Computed values

CaScAuZn intermetallic (P4mm, no. 99) / r2SCAN meta-GGA / magnitude of the Sc quadrupole coupling constant: 7.97 MHz / Sc NQR frequency ν_NQR (highest line): 1.71 MHz / EFG tensor eigenvalue V_zz for Zn: 0.70 ×10²¹ V/m² / Zn quadrupolar asymmetry parameter η_Q: 0.00 / magnitude of the Zn quadrupole coupling constant: 2.06 MHz / Zn NQR frequency ν_NQR (highest line): 0.617 MHz